Formula & Theory & Shortest bond from adsorbate C to surface Ru [Å] & Shortest bond from adsorbate O to surface Ru [Å] & Longest C-C bond length within the adsorbate [Å] & C-O bond length within the adsorbate [Å] \\
\hline
cyclic C(CHC)CH(O)CHCHCHCH adsorbed on the Ru(10-15) surface & rev-vdW-DF2 & 2.10 & 1.98 & 1.55 & 1.42 \\